First-principles data

formula  system  theory  remark  result
tetragonal-phase (P4mm) BaTiO₃(001) with SrO-terminated SrRuO₃(001) top and bottom contacts shorted together  13 cation planes thick, ending in TiO2, cubic perovskite SrRuO3 strained to fit the film, abrupt single-domain model  LDA on r²SCAN+rVV10 geometries  not checked against measurements; a band edge may be pinned at the Fermi level  out-of-plane E-field in the film (negative if depolarizing) -2.0 MV/cm
gaseous Pd(allyl)2  name: bis(allyl)palladium  binary-encounter-Bethe (BEB) theory on Hartree-Fock orbitals with an ωB97M-V threshold  not checked against measurements; Hartree-Fock's electronic state may differ from DFT's  electron-impact TICS at 8 eV 0.0773 Å²; electron-impact TICS at 10 eV 0.624 Å²; electron-impact TICS at 12 eV 1.39 Å²; electron-impact TICS at 15 eV 3.40 Å²; electron-impact TICS at 20 eV 7.51 Å²; electron-impact TICS at 30 eV 13.6 Å²
gaseous Al(tBu)Cl2  name: (tert-butyl)dichloroaluminium  ωB97M-V without VV10//ωB97X-D3(BJ)  not checked against measurements  mean static electronic polarizability ⟨α⟩ 15.2 Å3
an isolated pair of neutral Al and As atoms  lowest electronic state found, spin-unrestricted  scalar-relativistic r²SCAN  -  N↑ − N↓ at 1.1 Å separation 0.00; N↑ − N↓ at 1.2 Å separation 0.00; N↑ − N↓ at 1.3 Å separation 0.00; N↑ − N↓ at 1.4 Å separation 0.00; N↑ − N↓ at 1.5 Å separation 0.00; N↑ − N↓ at 1.6 Å separation 0.00
the reaction Ta(CH3)Br4* + H* → TaBr4* + CH4* on Al-terminated Al3Ta(110)  -  harmonic transition-state theory on rev-vdW-DF2  this method missed its lab check on barriers  log10 of the reverse rate constant in s⁻¹ at 300 °C, per site at unit coverages -6.3
the second transition state in the aqueous cleavage of the Si-O bond of Si(CH=CH2)(OH)2-OSiH3 (a cluster model of a low-k film or a silane's monolayer) by HF2⁻  3 further explicit waters, etchant at 1 mol/L, associative path; at this point: Si-O breaks and H transfer  ωB97M-V/SMD//B3LYP-D4  -  Si-O Wiberg bond order (bond to the leaving group) 0.36; q_IAO(central Si) 1.81 e; charge of the departing O atom in the intrinsic atomic orbital basis -0.93 e
amorphous InGaZnO₄  O atom (bonded to 1 In and 3 Ga; to 1 In and 2 Ga without the defect; 3.44 Å from the defect) at an O vacancy holding one H (charge -1; as H on metal; the missing O was bonded to 1 In, 1 Ga and 2 Zn; nearest metals Ga at 2.0 Å, In at 2.1 Å, Zn at 2.3 Å, Zn at 2.4 Å and In at 3.6 Å)  LAK on r²SCAN geometries  such values missed their lab check; a learned potential made the glass; it may ionize in a larger cell; metals trap two of the electrons, and in HSE06 such forms are almost never as stable as charge +1  C_Q(¹⁷O) -2.05 MHz
amorphous SiO₂ with 4.1 OH groups/nm²  Mo atom (in a molecule with no bond to the surface; bonded to 12 C) of intact adsorbed Mo(C6H6)2, coverage 0.69 per nm²  HSE06 ΔSCF on r²SCAN+rVV10 geometries  not checked against measurements; one small patch, and a learned potential made the glass; the surface is metastable, as it has a lower form; less sure for a transition metal in a compound  Mo 3d5/2 binding energy shift relative to Mo bonded to 12 C in gas-phase Mo(C₆H₆)₂ 0.21 eV